First-principles data

| Compound | Symmetry | Functional | Wavenumber of the most intense Raman band [cm⁻¹] | Percentage of the total Raman spectral area in the strongest line | Raman scattering efficiency of the most intense mode [×10⁻⁹ per cm per sr] | Raman scattering efficiency dS/dΩ summed over all modes [×10⁻⁹ per cm per sr] | Directionally averaged high-frequency permittivity |
|---|---|---|---|---|---|---|---|
| CsNdP4O12 | P2_1 | r2SCAN | 1183 | 19 | 34 | 180 | 2.44 |